α-quartz SiO$_{2}$, gallium-boron pair (GaSi–BSi); HSE06 (remark: the host may rearrange around B_Si–Ga_Si(0)); binding energy E$_{b}$ (B$_\text{Si}^{0}$ + Ga$_\text{Si}^{0}$ -> (B$_\text{Si}$-Ga$_\text{Si}$)$^{0}$, > 0 is attractive): 1.34 eV
chalcopyrite MgSnAs$_{2}$(0 0 1) surface, terminated by half a layer of As over MgSn; r2SCAN+rVV10; outward relaxation of surface As atoms relative to the slab center: 0.11 Å
rhombohedral CdInPSe (space group R3m, no. 160), substitutional lithium on the cadmium site (LiCd), at the chemical potential limit most favorable to the defect; r2SCAN+rVV10 with HSE06 band edges; midgap formation energy: 0.78 eV
orthorhombic La$_{2}$Zn$_{2}$O$_{5}$ (space group Pnma, no. 62), substitutional aluminum on the zinc site (AlZn), lattice site 4a (0 0 0), growth environment most favourable for its incorporation; r2SCAN with HSE06 band edges (remark: further charges may be stable); E$_{f}$(q = +1, E$_{F}$ = E$_{VBM}$): -1.55 eV; E$_{f}$(q = -1, E$_{F}$ = E$_{VBM}$): 4.36 eV
tetragonal Sc$_{2}$Mg$_{2}$PtAuZn$_{2}$(1 0 0) surface (space group P$\bar{4}$m2, no. 115), terminated by ScMgAuZn over ScMgPtZn; r2SCAN; work function: 3.9 eV
BaGdCo2O5 (space group P4/mmm); r2SCAN; E$_{f}$: -2.3 eV atom⁻¹
triclinic Nb$_{2}$S$_{9}$(1 $\bar{1}$ 0) surface (space group P$\bar{1}$, no. 2), terminated by S over S and 2 S; r2SCAN+rVV10; outward relaxation of surface S atoms relative to the slab center: 0.01 Å
hexagonal La2O3 (space group P-3m1), Y on La's site next to Zr on La's site; HSE06 (remark: a level of Y_La(-1) may be missing); binding energy E$_{b}$ (Fermi energy at the conduction band edge, > 0 is attractive): 0.03 eV